Simulation summary

According to AM05, a nanosheet of Re2CrMoO12 (remark: doubtful: differences from other cells or methods may come from unequal k-meshes, smearings or other settings) has a largest atomic spin magnetic moment of 0.408 Bohr magnetons.
At the GGA-PBE level, IrTe2 [C2/m] shows a density of electronic states g(E) within roughly 0.2 eV on either side of the Fermi level of 0.194 states/eV per atom.
According to PET-OMAD-S (machine-learned potential), cubic platinum(1 1 1) surface [Fm-3m] (9.2 Å thick film) has a surface formation energy of 1.60 J m-2. Experimentally, Pt (Fm-3m) has a mean surface energy of 2.28 J/m² (solid at melting point).
According to RPBE, monoclinic Co4HfZrSi4(0 1 0) surface [C2/m] (7.4 Å thick film) has a workfunction of 4.16 eV.
According to r²SCAN, a neutral carbon interstitial defect (C_i) in monoclinic ordered W0.75Mo0.25Si2 [P2/m] (24-atom simulation cell) has a density of electronic states g(E) within roughly 0.4 eV on either side of the Fermi level of 0.133 states/eV per atom.
At the r2SCAN+D3(BJ) level, a nanosheet of monoclinic ordered PtS0.5Se1.5 [Pm] (2 monolayers) (remark: doubtful) shows a CBM depth below vacuum of 4.45 eV.
At the GGA-PBEsol level, orthorhombic indium(I) iodide [Cmcm] shows an E_f of -0.59 eV per atom. As measured, it has a formation enthalpy of -116.3 kJ/mol (298 K).
At the PBE+D3 level, lambda-lanthanum borate(0 1 0) surface (7.6 Å thick film) shows a CBM depth below vacuum of 2.48 eV.
At the MS2 level, rocksalt tantalum carbide(0 0 1) surface (6.7 Å thick film) shows a density of electronic states g(E) within roughly 0.2 eV on either side of the Fermi level of 0.302 states/eV per atom.
According to RPBE, Al substituting for Mg in Mg3ZnTe4 [P-43m] (1 in 12) (remark: doubtful) has a M_tot per cell of 0.092 Bohr magnetons and a largest atomic spin magnetic moment of 0.014 Bohr magnetons.
At the EAM (force field) level, fcc nickel(0 0 1) surface (8.8 Å thick film) shows a surface formation energy of 1.87 J m-2. Measurements on Ni (Fm-3m) find a mean surface energy of 2.28 J/m² (solid-vapor surface).
At the rev-vdW-DF2 level, a tantalum substitutional on molybdenum (TaMo) in molybdenum trioxide-II [P21/m] (on 1 of 8 sublattice sites) shows a M_tot per cell of 1 Bohr magnetons and a largest atomic spin magnetic moment of 0.502 Bohr magnetons.